DFT results

At the DFT-r2SCAN level, a substitutional rhodium impurity at the niobium site in NbIr [P4/mmm] (Rh doping level: 6.25%) shows a unit-cell parameter a of 2.855 Å, a cell length c of 3.865 Å, a mean distance between the dopant and its 12 nearest neighbours of 2.748 Å and a volumetric strain based on volume per atom of -0.568 %.